a-InGaZnO₄ (low density, 5.53 g/cc), Ga atom (bonded to 4 O; 3.22 Å from the defect) at an O vacancy holding one H (charge -1; as H on metal; the missing O was bonded to 2 In and 1 Zn; nearest metals Zn at 1.7 Å, In at 1.7 Å, In at 2.3 Å, Zn at 3.2 Å and In at 3.3 Å) by LAK on r2SCAN geometries (remark: such values missed their lab check; a learned potential made the glass; metals trap two of the electrons, and in HSE06 such forms are almost never as stable as charge +1; the sign means little, as η is near 1) → quadrupole coupling C_Q of ⁷¹Ga 16.0 MHz
amorphous Ga2O3, Ga atom (bonded to 4 O; to 5 O without the defect; 3.53 Å from the defect) at an O vacancy holding one H (charge -1; as H on metal; the missing O was bonded to 3 Ga; nearest metals Ga at 1.5 Å, Ga at 1.7 Å, Ga at 2.2 Å, Ga at 2.9 Å and Ga at 3.4 Å) by HSE06 on r2SCAN geometries (remark: such values missed their lab check; a learned potential made the glass; metals trap two of the electrons, and in HSE06 such forms are almost never as stable as charge +1; includes a lasting rearrangement of the glass) → quadrupole coupling C_Q of ⁷¹Ga -11.5 MHz
amorphous indium gallium zinc oxide with an atomic ratio of In:Ga:Zn = 3:1:1, Ga atom (with a share of the trapped electrons; neighbours O at 1.86, 1.93 and 1.95 Å; nearest metal In at 2.69 Å; 2.95 Å from the defect) at interstitial H (charge -1; as a hydroxyl; nearest metals In at 2.4 Å, In at 2.5 Å, In at 2.9 Å, Ga at 2.9 Å and Ga at 3.3 Å) by r2SCAN (remark: such values missed their lab check; a learned potential made the glass; metals trap two of the electrons, and in HSE06 such forms are almost never as stable as charge +1) → quadrupole coupling C_Q of ⁷¹Ga -12.5 MHz, field-gradient asymmetry η 0.26
amorphous indium gallium zinc oxide with an atomic ratio of In:Ga:Zn = 1:1:2, Ga atom (bonded to 4 O; 2.98 Å from the defect) at an O vacancy (charge +2; the missing O was bonded to 1 Ga and 2 Zn; nearest metals Zn at 2.4 Å, Zn at 2.5 Å, Ga at 3.0 Å, Zn at 3.6 Å and Zn at 3.6 Å) by LAK on r2SCAN geometries (remark: such values missed their lab check; a learned potential made the glass) → quadrupole coupling C_Q of ⁷¹Ga 21.1 MHz
amorphous In-Ga oxide (In:Ga = 1:5), Ga atom (bonded to 4 O; 2.72 Å from the defect) at interstitial H (charge -1; as a hydroxyl; nearest metals Ga at 2.5 Å, In at 2.6 Å, Ga at 2.7 Å, Ga at 3.0 Å and Ga at 3.1 Å) by r2SCAN (remark: such values missed their lab check; a learned potential made the glass; metals trap two of the electrons, and in HSE06 such forms are almost never as stable as charge +1) → quadrupole coupling C_Q of ⁷¹Ga 12.0 MHz, field-gradient asymmetry η 0.62